## 4H-silicon carbide, initial space group P63mc, form 1
MACE-MPA-0 (machine-learned potential) results
formation energy per atom: -0.28 eV atom⁻¹
measured: formation enthalpy = -66.6 kJ/mol (4H)

## TiTaNbCo9 in P4mm, tetragonal, (100)-plane biaxial strain: -1.6%
PBE results
volume: 11.6 Å3/atom

## bcc iron, -3.6% uniaxial deformation along [001]
PBEsol results
average DOS within approximately ±0.2 eV of the Fermi level: 0.960 states/eV per atom
mean magnitude of the group velocity on the Fermi surface: 4.119 10⁵ m/s
spin polarization ratio near the Fermi energy: 43.20 %
largest single-site spin moment (m_max): 2.071 Bohr magnetons
strain energy Es: 10.37 meV/atom
uniaxial stress σ (positive in tension): -8.483 GPa
measured: unstrained Fe (α, Im-3m): ordered moment = 2.175 μB (for Fe, 300 K, spin moment)

## IrCo3 in Cmc21, +1.6% biaxial strain in the (001) plane
PET-OMat-S (machine-learned potential) results
volume: 12.2 Å3/atom

## ScSnSbSe4, freestanding sheet
HSE06 results
remark: doubtful
EA: 3.90 eV

## AuCrC2O6 in R-3
WC results
remark: doubtful: it includes the strain energy of another functional's geometry
formation energy per atom: -1.17 eV atom⁻¹

## SnOS in P213, cubic
PBEsol results
incompressibility: 108 GPa

## PbGe2SnTe5 in P3m1, trigonal, P3m1 ordering, 40% unlike pairs
PBE results
remark: doubtful: it includes the strain energy of another functional's geometry
total energy minus that of the P3m1 configuration in which 20% of pairs are unlike: 3.937 meV/atom

## cesium bromide in Pm-3m, cubic, lattice parameters set to TlBr values
HSE06 results
computed Eg (direct): 5.771 eV
measured: unstrained CsBr (CsCl type, Pm-3m): band gap = 7.3 eV (mostly low-temperature values)

## TaRuSe4 in P21/c, monoclinic
PBE results
formation energy per atom: -0.31 eV atom⁻¹

## RuPt in P4/mmm, tetragonal
PBE results
lowest optical-branch frequency at the BZ center (negative for an imaginary mode): 153.7 1/cm

## ordered W0.75Mo0.25Se0.75Te1.25 in Pm, monoclinic
r2SCAN+D3(BJ) results
volume: 24.2 Å3/atom